Ti$_3$NbC$_3$H (space group R3m) | r2SCAN | work of adhesion W$_{ad}$ on Mg(0001) (r2SCAN): 2.94 J/m^2